DFT results

| Crystal | Space group | Case | Theory | Volume [A^3/atom] |
|---|---|---|---|---|
| trigonal Ga3PAs2 | P3m1, no. 156 | P3m1 ordering, 17% unlike pairs | revPBE | 23.5 |
| WMoN2 | P3m1 | -1.5% biaxial strain in the (10-10) plane | PET-OMAD-S (machine-learned potential) | 9.8 |